Calculated properties

TASK predicts that NaLi2In3Se3S3 in No. 8 has a theoretical smallest vertical gap minus fundamental gap at the TASK level of 0.28 eV.